formula & case & theory & remark & ⁶⁷Zn quadrupole coupling constant (C_Q) [MHz] & quadrupolar asymmetry parameter η$_Q$ \\
\hline
amorphous InGaZnO$_4$ (a-InGaZnO$_4$) & Zn atom (bonded to 4 O; 3.79 Å from the defect) at an O vacancy holding one H (charge -1; as H on metal; the missing O was bonded to 1 In, 1 Ga and 1 Zn; nearest metals Ga at 1.4 Å, In at 1.7 Å, Zn at 2.2 Å, Zn at 3.3 Å and In at 3.5 Å) & DFT-r2SCAN & such values missed their lab check; a learned potential made the glass; metals trap two of the electrons, and in HSE06 such forms are almost never as stable as charge +1 & 17.5 & 0.44 \\